First-principles data

r²SCAN ΔSCF on r²SCAN+rVV10 geometries gives a C atom (bonded to 2 C and 2 Co) of intact adsorbed dicobalt hexacarbonyl tert-butylacetylene on bare monoclinic ZrO2(-111) (coverage 0.75 per nm²) (remark: not checked against measurements; at best metastable, as a reacted form is lower; less sure, as electrons probably drifted into a level that the hole pulls down) a core-level C 1s binding-energy shift (relative to C bonded to 2 C and 2 Co in gaseous CCTBA) of -1.33 eV and a final-state (screening) part of the C 1s shift (relative to C bonded to 2 C and 2 Co in gaseous CCTBA) of -0.90 eV.
PBEsol ΔSCF on r²SCAN+rVV10 geometries gives a C atom (in CH3O; bonded to 3 H and O) of reacted Si(nPr)(OMe)3 (split into C5H13O2Si (on W) and CH3O (on W)) on bare W(110) (coverage 0.67 per nm²) (remark: not checked against measurements; other products may be lower) a core-level C 1s binding-energy shift (relative to C bonded to 3 H and O in gaseous Si(nPr)(OMe)3, a mean over 3 such atoms, after adding the adsorbate-free surface's work function) of -1.27 eV.
HSE06 ΔSCF on r²SCAN+rVV10 geometries predicts that a C atom (bonded to 3 H and C; one of 4 alike) of intact adsorbed SiH2(NEt2)2 on amorphous Al2O3 with 7.2 OH groups/nm² (surface concentration Γ = 0.45 nm⁻²) (remark: not checked against measurements; one small patch, and a learned potential made the glass; the surface is metastable, as it has a lower form) has a core-level C 1s binding-energy shift relative to C bonded to 3 H and C in gaseous SiH2(NEt2)2 of -0.04 eV.
r²SCAN ΔSCF on r²SCAN+rVV10 geometries predicts that a C atom (in CH3; bonded to 3 H, and to 3 Mo of the surface) of the adsorbed product of the step InMe3 → InMe2* + Me* on Mo(110) surface with a 1/2 ML (2×1) oxygen overlayer in threefold sites (surface concentration Γ = 0.89 nm⁻²) (remark: not checked against measurements; the product may have lower forms) has a work-function-corrected C 1s BE shift (adsorbate-free surface Φ added) relative to C coordinated to 3 H and one In in trimethylindium (TMI) vapor of -0.46 eV, an initial-state part of the C 1s shift (relative to C bonded to 3 H and In in gaseous InMe3, after adding the adsorbate-free surface's work function) of 2.12 eV and a final-state (screening) part of the C 1s shift (relative to C bonded to 3 H and In in gaseous InMe3, after adding the adsorbate-free surface's work function) of -2.58 eV.
PBEsol ΔSCF on r²SCAN+rVV10 geometries predicts that a C atom (in C5HF6O2; bonded to O and 2 C; one of 2 alike) of reacted hexafluoroacetylacetone (enol) (split into C5HF6O2 (on Hf) and H (on O)) on hydroxylated m-HfO2(-111) slab with 2.3 singly coordinated and 2.3 bridge-bonded OH groups per nm² of surface (surface concentration Γ = 0.76 nm⁻²) (remark: not checked against measurements; other products may be lower; less sure, as electrons probably drifted into a level that the hole pulls down) has a core-level C 1s binding-energy shift (relative to C bonded to O and 2 C in gaseous Hhfac, a mean over 2 such atoms) of -1.65 eV.
HSE06 ΔSCF on r²SCAN+rVV10 geometries predicts that a C atom (in C5H7O2; bonded to O and 2 C; one of 2 alike) of reacted acetylacetone (enol) (split into C5H7O2 (on Y) and H (on O)) on hydroxylated (111) surface of bixbyite-type Y2O3 with a bridging OH coverage of 3.1 nm⁻² (surface concentration Γ = 0.52 nm⁻²) (remark: not checked against measurements; other products may be lower; less sure, as electrons probably drifted into a level that the hole pulls down) has a core-electron binding-energy shift of C 1s relative to C bonded to O and 2 C in Hacac vapour, C–O 1.25 Å, C–C 1.43 to 1.50 Å of -1.61 eV.
HSE06 ΔSCF on r²SCAN+rVV10 geometries gives a C atom (in a molecule with no bond to the surface; bonded to 3 F and C) of intact adsorbed CF3COOH on (101) face of alpha-cristobalite SiO2 with 2.4 O-bound trimethylsilyl groups and 2.4 OH groups per square nanometre (surface concentration Γ = 0.61 nm⁻²) (remark: not checked against measurements; one of several forms of this termination; at best metastable, as a reacted form is lower) a C 1s core-level shift (CLS) from the line of C with bonds to 3 F and to C in gas-phase CF3COOH of -1.21 eV.
PBEsol ΔSCF on r²SCAN+rVV10 geometries gives a C atom (in CH3; bonded to 3 H, and to Al of the surface) of reacted SiMe3(NHSiMe3) (split into C5H16NSi2 (on Al and N) and CH3 (on Al)) on AlN(10-10) (clean surface) (surface concentration Γ = 0.59 nm⁻²) (remark: not checked against measurements; other products may be lower) a core-level C 1s binding-energy shift (relative to C bonded to 3 H and Si in gaseous SiMe3(NHSiMe3)) of -1.65 eV.
r²SCAN ΔSCF on r²SCAN+rVV10 geometries gives a C atom (in a molecule with no bond to the surface; bonded to 2 C and S) of intact adsorbed PhSH on Ru(0001) surface with a monolayer of hydrogen adsorbed at fcc hollow sites (surface concentration Γ = 0.99 nm⁻²) (remark: not checked against measurements; a charge-transfer final state, so the main line may lie higher) a core-level C 1s binding-energy shift (relative to C bonded to 2 C and S in gaseous PhSH, after adding the adsorbate-free surface's work function) of -1.07 eV and a final-state (screening) part of the C 1s shift (relative to C bonded to 2 C and S in gaseous PhSH, after adding the adsorbate-free surface's work function) of -1.71 eV.
HSE06 ΔSCF on r²SCAN+rVV10 geometries gives a C atom (in CH3O; bonded to 3 H and O) of the adsorbed product of the step MeOH → OMe* + H* (MeOH dissociates at a bond to H) on GaAs(110) (clean surface) (surface concentration Γ = 0.74 nm⁻²) (remark: not checked against measurements; the product may have lower forms) a C 1s XPS chemical shift from C bound to 3 H and one O in gaseous methanol of -2.12 eV.
r²SCAN ΔSCF on r²SCAN+rVV10 geometries predicts that a C atom (bonded to 3 H and N; one of 4 alike) of intact adsorbed W(NtBu)2(NMe2)2 on clean (010) face of orthorhombic NiSi (Pnma, shortest axis b) (surface concentration Γ = 0.44 nm⁻²) (remark: not checked against measurements; the thin slab distorts; the surface is metastable, as it has a lower form; partly dissociated, with a bond stretched by over 18%) has a core-level C 1s binding-energy shift (relative to C bonded to 3 H and N in gaseous W(NtBu)2(NMe2)2, after adding the adsorbate-free surface's work function) of -0.64 eV, an initial-state part of the C 1s shift (relative to C bonded to 3 H and N in gaseous W(NtBu)2(NMe2)2, after adding the adsorbate-free surface's work function) of 1.42 eV and a final-state (screening) part of the C 1s shift (relative to C bonded to 3 H and N in gaseous W(NtBu)2(NMe2)2, after adding the adsorbate-free surface's work function) of -2.06 eV.
PBEsol ΔSCF on r²SCAN+rVV10 geometries predicts that a C atom (bonded to H and 2 C; one of 3 alike) of intact adsorbed MgCp2 on bare TiN(100) (coverage 0.86 per nm²) (remark: not checked against measurements; partly dissociated, with a bond stretched by over 18%) has a core-level C 1s binding-energy shift (relative to C bonded to H, 2 C and Mg in gaseous MgCp2, after adding the adsorbate-free surface's work function) of -2.41 eV.
r²SCAN ΔSCF on r²SCAN+rVV10 geometries predicts that a C atom (bonded to 3 H and C; C-C 1.54 Å) of intact adsorbed AlEt3 on (0001) surface of β-Si3N4 with OH and NH coverages of 6.0 and 6.0 nm⁻² (surface concentration Γ = 0.67 nm⁻²) (remark: not checked against measurements; the surface is metastable, as it has a lower form) has a C 1s XPS chemical shift vs. C bonded to 3 H and one C in gaseous triethylaluminium of -1.17 eV, a carbon 1s initial-state core-level shift relative to C bonded to 3 H and C in gaseous AlEt3 of -0.28 eV and a ΔBE_final(C 1s) vs. C bonded to 3 H and C in gas-phase TEAL of -0.89 eV.
RPBE ΔSCF on r²SCAN+rVV10 geometries predicts that a C atom (bonded to 3 H and N; one of 8 alike) of intact adsorbed Hf(NMe2)4 on clean (001) face of TiSi2 in the C54 structure (surface concentration Γ = 0.64 nm⁻²) (remark: not checked against measurements; the thin slab distorts; the surface is metastable, as it has a lower form) has a core-level C 1s binding-energy shift (relative to C bonded to 3 H and N in gaseous Hf(NMe2)4, a mean over 8 such atoms, after adding the adsorbate-free surface's work function) of -1.66 eV.
RPBE ΔSCF on r²SCAN+rVV10 geometries gives a C atom (in C8H10O2Ru; bonded to 3 H and C; one of 2 alike) of the adsorbed product of the step Ru(dmbd)(CO)3 → Ru(dmbd)(CO)2* + CO* (dmbd = 2,3-dimethylbutadiene) on bare Ta(110) surface (surface concentration Γ = 0.81 nm⁻²) (remark: not checked against measurements; the product may have lower forms; a charge-transfer final state, so the main line may lie higher) a core-level C 1s binding-energy shift (relative to C bonded to 3 H and C in gaseous Ru(dmbd)(CO)3, after adding the adsorbate-free surface's work function) of -1.51 eV.
HSE06 ΔSCF on r²SCAN+rVV10 geometries predicts that a C atom (bonded to H and 2 C; one of 5 alike) of intact adsorbed aniline on clean (101)-oriented anatase-type TiO2 surface (surface concentration Γ = 0.86 nm⁻²) (remark: not checked against measurements) has a core-electron binding-energy shift of C 1s relative to C bonded to H and 2 C in aniline vapour, averaged over 5 such atoms of 0.15 eV.
HSE06 ΔSCF on r²SCAN geometries predicts that Be on B's site next to C on B's site in h-BN in P63/mmc (at the measured lattice, charge 0, atom: C with 3 N at 1.33 to 1.39 Å, part of the defect) (remark: such values missed their lab check) has a C 1s XPS chemical shift vs. C on the N site (q = -1) of 9.29 eV.
r²SCAN ΔSCF on r²SCAN+rVV10 geometries predicts that a C atom (in C3H9Si; bonded to 3 H and Si; one of 3 alike) of reacted SiHMe3 (split into C3H9Si (on Pt) and H (on Pt)) on bare Pt(111) surface (surface concentration Γ = 0.94 nm⁻²) (remark: not checked against measurements; other products may be lower) has a core-level C 1s binding-energy shift (relative to C bonded to 3 H and Si in gaseous SiHMe3, after adding the adsorbate-free surface's work function) of -1.16 eV, an initial-state part of the C 1s shift (relative to C bonded to 3 H and Si in gaseous SiHMe3, after adding the adsorbate-free surface's work function) of 0.88 eV and a final-state (screening) part of the C 1s shift (relative to C bonded to 3 H and Si in gaseous SiHMe3, after adding the adsorbate-free surface's work function) of -2.04 eV.
HSE06 ΔSCF on r²SCAN+rVV10 geometries predicts that a C atom (bonded to O and 2 C, and to O of the surface) of intact adsorbed acetylacetone (enol) on clean hexagonal La2O3(0001) (surface concentration Γ = 0.83 nm⁻²) (remark: not checked against measurements; at best metastable, as a reacted form is lower; a little less sure, as it converged slowly) has a ΔEb(C 1s) relative to the C site in an isolated Hacac molecule bonded to O and 2 C (non-H neighbors at 1.31, 1.38 and 1.49 Å) of -0.57 eV.
r²SCAN ΔSCF on r²SCAN+rVV10 geometries gives a C atom (in C9H15Pt; bonded to H, 2 C and Pt; one of 2 alike) of the adsorbed product of the step Pt(MeCp)Me3 → C9H15Pt* + H* (Pt(MeCp)Me3 dissociates at a C-H bond of the ring's methyl) on bare Ir(111) surface (surface concentration Γ = 0.98 nm⁻²) (remark: not checked against measurements; the product may have lower forms) a core-level C 1s binding-energy shift (relative to C bonded to H, 2 C and Pt in gaseous Pt(MeCp)Me3, C-C 1.43 Å, C-Pt 2.33 Å, after adding the adsorbate-free surface's work function) of 0.29 eV, an initial-state part of the C 1s shift (relative to C bonded to H, 2 C and Pt in gaseous Pt(MeCp)Me3, C-C 1.43 Å, C-Pt 2.33 Å, after adding the adsorbate-free surface's work function) of 2.56 eV and a final-state (screening) part of the C 1s shift (relative to C bonded to H, 2 C and Pt in gaseous Pt(MeCp)Me3, C-C 1.43 Å, C-Pt 2.33 Å, after adding the adsorbate-free surface's work function) of -2.27 eV.
PBEsol ΔSCF on r²SCAN+rVV10 geometries predicts that a C atom (in CO; bonded to O, and to Co of the surface) of the adsorbed product of the step CCTBA → CO* + C11H10Co2O5* (CCTBA dissociates at its Co-C bond) on bare Co(0001) surface (surface concentration Γ = 1.19 nm⁻²) (remark: not checked against measurements; the product may have lower forms) has a core-level C 1s binding-energy shift (relative to C bonded to O and Co in gaseous CCTBA, a mean over 6 such atoms, after adding the adsorbate-free surface's work function) of -2.37 eV.
HSE06 ΔSCF on r²SCAN+rVV10 geometries gives a C atom (bonded to 3 H and N; one of 8 alike) of intact adsorbed Ti(NMe2)4 on GaN(10-10) (clean surface) (surface concentration Γ = 1.01 nm⁻²) (remark: not checked against measurements; partly dissociated, with a bond stretched by over 18%) a C 1s core-level shift referenced to C with 3 H neighbours and one N neighbour in Ti(NMe2)4 vapour, averaged over 8 such atoms of -0.21 eV.